Calculated properties

crystal, space group, case, functional, remark, result
a-Al2O3 with OH coverage of 7.2 nm⁻², -, "surface Al atom (bonded to 5 O, and to O of the adsorbate; 1.9 Å below the adsorbate-free surface's top heavy atom) beside intact adsorbed acetylacetone (enol), 0.90 nm⁻² coverage", r2SCAN on r2SCAN+rVV10 geometries, "one small patch, and a learned potential made the glass; the surface is metastable, as it has a lower form", "Bader charge on Al in the ground state 2.52 e; net Bader charge of the core-ionized aluminum atom, core-hole charge included 2.97 e"
tungsten, "Im-3m, No. 229", substitutional Al (Al_W), r²SCAN, -, "q_Bader(Al) 1.59 e; Al site moment, m(Al) 0.0 Bohr magnetons; relaxation volume -1.3 Å^3; shortest Al-W interatomic distance 2.77 Å"